DFT results

crystal; space group; system; theory; remark; result
V3Zn3Al intermetallic; P63/m, No. 176; -; PET-OMAD-S (machine-learned potential); -; energy of formation -0.06 eV/atom
In3GaTe2Se2; Pm, No. 6; two-dimensional (2D) nanosheet, 2 monolayers; MVS; doubtful; electron affinity 4.19 eV
Ba2TlNbO6 (barium thallium niobium oxide); R-3, No. 148; -; HSE06; -; "theoretical widest gap near the Fermi level 3.635 eV; theoretical gap between filled and empty levels 3.635 eV"
La2PtSn2; C2/m; -; rev-vdW-DF2; -; density of states within about 0.2 eV of the Fermi level 0.625 states/eV per atom
Sc2TaNbO8; Immm; -; PBEsol; -; "density 5.765 g/cm³; mean distance to the nearest neighbour 1.992 Å; lattice constant a 6.223 Å; lattice constant b 6.653 Å; lattice constant c 6.843 Å; mean distance from Ta to its 6 nearest neighbours 1.994 Å"
V2Ni3 intermetallic; Cmcm, No. 63; (001)-oriented surface, 8.2 Å slab; PBEsol; -; "density of states within about 0.2 eV of the Fermi level 1.376 states/eV per atom; spin polarisation near the Fermi level -0.96 %; largest spin moment on one atom 0.069 μB"
ScCuGa2 intermetallic; P4/mmm, No. 123; W-on-Sc substitution, sublattice concentration 1/8; HSE06; -; density of states within about 0.4 eV of the Fermi level 0.347 states/eV per atom
Ca8PN4 (001); F-43m, No. 216; 15.7 Å slab; HSE06; -; density of states within about 0.2 eV of the Fermi level 0.210 states/eV per atom